Simulation summary

r²SCAN molecular dynamics run on (100) surface of MgO, initially bare, where 11.4 O per nm² are each replaced by 2 F, recoil ejection of MgF4 from the surface, single trajectory, E_recoil = 23.88 eV, whole-group kick of MgF4 (shared ligands counted) outward along the normal, 1 Mg-F + 7 F-Mg anchoring bonds, Mg depth 0.45 Å below the highest atom, 1.41 nm² cell at 0 K (remark: the fragment may still share charge with the slab where its flight was stopped) finished: gain in potential energy (at 70.64 fs) = 15.00 eV, gain in potential energy (at 83.99 fs) = 14.85 eV
r²SCAN molecular dynamics run on a-SiO2 with free OH (reconstructed) + 0.7 HCl nm⁻², recoil ejection of Cl from the surface, Cl atom 0.33 Å below the topmost atom, with 1 Cl-Si bond to the surface, 6.906 eV recoil along the outward surface normal, 1.45 nm² cell, 0 K, single trajectory (remark: a learned potential made the glass) finished: gain in potential energy (at 104.74 fs) = 5.45 eV
r²SCAN molecular dynamics run on rearranged form of amorphous Al2O3 with OH, then modified (added HCl: 5.4 per nm²), recoil ejection of AlCl3 from the surface, kick along the outward normal to the group AlCl3 as a whole, which has 1 Al-O bond to the surface and whose Al lies 1.57 Å below the highest atom, 1.11 nm² cell at 0 K, one trajectory after a recoil of 5.273 eV (remark: may be off, as the trajectory didn't conserve energy well; a learned potential made the glass) finished: gain in potential energy (at 19.3 fs) = 0.81 eV, gain in potential energy (at 41.8 fs) = 1.96 eV, gain in potential energy (at 73.3 fs) = 3.44 eV, gain in potential energy (at 158.8 fs) = 3.16 eV, gain in potential energy (at 337.3 fs) = 4.08 eV, gain in potential energy (at 464.8 fs) = 3.81 eV
r²SCAN molecular dynamics run on clean amorphous HfO2 after replacing O with 2 F at 10.0 nm⁻², recoil ejection of HfF from the surface, outward-normal kick to the whole HfF group incl. shared ligands, 5 Hf-O, 2 Hf-F and 1 F-Hf bonds to the surface, Hf 3.97 Å below the highest atom, 1.19 nm² cell, 0 K, one trajectory, 21.07 eV recoil (remark: may be off, as the trajectory didn't conserve energy well; a learned potential made the glass) finished: gain in potential energy (at 109.79 fs) = 10.32 eV, gain in potential energy (at 130.51 fs) = 11.27 eV, gain in potential energy (at 154.87 fs) = 12.70 eV, gain in potential energy (at 191.81 fs) = 13.65 eV, gain in potential energy (at 239.66 fs) = 13.96 eV, gain in potential energy (at 298.92 fs) = 15.35 eV